Computed values

Within r2SCAN, Si at the Zn position adjacent to Cu at the Zn position in OZn (charge +1, C1 symmetry, local vibrational mode: the 3rd highest of 6) is found to have a proportion of the vibrational mode's kinetic energy localised on the silicon of the defect of 0.44, a kinetic energy distribution (KED) fraction for the most strongly contributing of 3 O atoms located 1.67 Å from the defect Si of 0.30, a fractional contribution to the mode's kinetic energy from the 2nd largest contributor of 3 oxygen atoms 1.67 Å from the defect's silicon of 0.21, a fractional contribution to the mode's kinetic energy from the 3rd largest contributor of 3 oxygen atoms 1.67 Å from the defect's silicon of 0.02 and a polar angle θ of the displacement relative to c (defect Si) of 29 deg. Within r2SCAN, an O interstitial defect adjacent to Al at the Si position in 4H-CSi (4H polytype, charge 0, Cs symmetry, local vibrational mode: the 2nd highest of 2, mostly of atoms other than the defect's O) (remark: may lie within the host's longitudinal optical band) is found to have a fraction of the mode's kinetic energy on a C atom 1.38 Å from the defect's O atom of 0.76, a fraction of the mode's kinetic energy on a nearby Si atom (larger contribution of 2 such atoms) of 0.10 and a normalised kinetic energy distribution (KED) weight of the Si atom contributing less to the mode out of 2 nearby of 0.10. Within r2SCAN, interstitial N adjacent to interstitial N in GaN (charge 0, C1 symmetry, local vibrational mode: the 6th highest of 7 found about its light atoms, shared by the defect's N and N, in a phonon gap) is found to have an E_kin(atom)/E_kin(mode) for the other of the two N atoms in the defect of 0.32, a mode kinetic energy fraction on one of the two defect N atoms of 0.20, a squared amplitude of the normalized mass-weighted eigenvector on one N atom at a distance of 1.36 Å from the defect N of 0.11, a fraction of the mode's kinetic energy on a Ga atom 1.95 Å from the defect's N atom of 0.07, a fraction of the mode's kinetic energy on a nearby Ga atom (larger contribution of 2 such atoms) of 0.06 and a fractional contribution to the mode kinetic energy from a N atom in the neighbourhood of the defect of 0.04. Within r2SCAN, N at the S position adjacent to N at the S position in 2H-S2W (#194) (2H polytype, at the measured lattice, charge 0, Cs symmetry, local vibrational mode: the 4th highest of 8, shared by the defect's N and N) is found to have an E_kin(atom)/E_kin(mode) for the other of the two N atoms in the defect of 0.50, a mode kinetic energy fraction on one of the two defect N atoms of 0.44, a fraction of the mode's kinetic energy on a W atom 2.00 Å from the defect's N atom of 0.02 and a vibration angle from the c-axis for the other defect N atom of 51 deg. N on Se's site next to N on Se's site in 2H-WSe2 (P63/mmc) (2H polytype, at the measured lattice, charge 0, Cs symmetry, local vibrational mode: the 2nd highest of 8, shared by the defect's N and N) was studied in r2SCAN, where its E_kin(atom)/E_kin(mode) for the other of the two N atoms in the defect equals 0.53, its mode kinetic energy fraction on one of the two defect N atoms equals 0.42 and its vibration angle from the c-axis for the other defect N atom equals 22 deg. O on P's site next to P on In's site in zinc-blende InP (F-43m) (charge +1, C3v symmetry, local vibrational mode: the 7th highest of 7 found about its light atoms, 2-fold degenerate, in a phonon gap) was studied in r2SCAN (remark: further local modes may be missing), where its normalised kinetic energy distribution (KED) weight of the In atom contributing 3rd most to the mode out of 3 nearby equals 0.04. S at the O position adjacent to Ba at the Hf position in monoclinic HfO2 (charge +4, at a 3-fold site of O, C1 symmetry, local vibrational mode: the highest of 3, mainly a stretch of O-S) was studied in r2SCAN, where its squared amplitude of the normalised mass-weighted eigenvector on one O atom at a distance of 1.54 Å from the defect S equals 0.59 and its proportion of the vibrational mode's kinetic energy localised on the sulfur of the defect equals 0.34.